Calculated properties

Compound & System & Method & Remark & Result \\
\hline
palladium cluster containing 5 atoms, supported on tungsten(110) & most stable of the structures adsorbed flat & r2SCAN+rVV10 & - & minimum Pd–Pd distance within the cluster 2.76 angstrom; nearest-neighbour distance to surface W 2.54 angstrom; cluster net charge from Bader analysis -2.57 e; net spin magnetisation of the cluster by Hirshfeld partitioning 0.0 μ_B; cluster–support adhesion energy, E_adh (gas-phase cluster fixed in the adsorbed geometry as reference, positive for binding) 21.36 eV \\
a 3-atom Pd cluster on Si(111), with one H on each top Si atom & lowest form found, including any reaction with the surface & r2SCAN+rVV10 & it reacts with the surface, and a lower structure may well be missing & minimum Pd–Pd distance within the cluster 2.78 angstrom; nearest-neighbour distance to surface H 1.85 angstrom; net spin magnetisation of the cluster by Hirshfeld partitioning 0.0 μ_B; cluster–support adhesion energy, E_adh (gas-phase cluster fixed in the adsorbed geometry as reference, positive for binding) 8.05 eV \\
GaN(10-10)-supported Pd_6 cluster (bare support) & most stable of the structures adsorbed flat & r2SCAN+rVV10 & - & minimum Pd–Pd distance within the cluster 2.56 angstrom; nearest-neighbour distance to surface N 1.99 angstrom; cluster net charge from Bader analysis -0.20 e; net spin magnetisation of the cluster by Hirshfeld partitioning 0.0 μ_B; cluster–support adhesion energy, E_adh (gas-phase cluster fixed in the adsorbed geometry as reference, positive for binding) 11.31 eV \\
palladium cluster containing 6 atoms, supported on tantalum(110) & energetically best mounded or standing shape & r2SCAN+rVV10 & - & minimum Pd–Pd distance within the cluster 2.61 angstrom; nearest-neighbour distance to surface Ta 2.52 angstrom; cluster net charge from Bader analysis -3.46 e; net spin magnetisation of the cluster by Hirshfeld partitioning 0.0 μ_B; cluster–support adhesion energy, E_adh (gas-phase cluster fixed in the adsorbed geometry as reference, positive for binding) 20.51 eV \\